Computed values

formula	symmetry	method	magnetic moment per atom [Bohr magnetons per atom]
Ba$_8$Rh$_2$F	C2/m, #12	r2SCAN+rVV10	0.0